First-principles data

We ran DFT-PBEsol on W solute atom in the Σ7 (321)/[1̄11] symmetric tilt GB in face-centred cubic Cu (one solute atom per 0.96 nm²) (remark: only its sign in r2SCAN was checked against measurements) and found that its Rice-Wang embrittlement energy per solute atom, signed negative for embrittlers and positive for cohesion enhancers, solute not redistributed after cleavage is 1.05 eV. We ran DFT-r2SCAN on Ar at the Σ11 (332)[11̄0] symmetric tilt grain boundary in bcc Mo (one solute atom per 0.93 nm²) (remark: only its sign was checked against measurements) and found that its solute-induced change in the work of separation per solute atom in the Rice-Wang model, lowest-energy site on either fracture surface (negative = embrittling) is -6.49 eV and its change in ideal work of separation per area, solute in its most stable free-surface site on either side is -1.12 J/m².